Calculated properties

| Compound | Space group | Functional | Near-Fermi-level density of states (DOS, window half-width ≈ 0.2 eV) [states/eV per atom] | Electron spin polarization in an energy window around EF [%] | Maximum local spin moment [Bohr magnetons] |
|---|---|---|---|---|---|
| orthorhombic Ba₂IrCoCd₄ | Amm2 | DFT-PBEsol | 0.785 | -29.30 | 0.970 |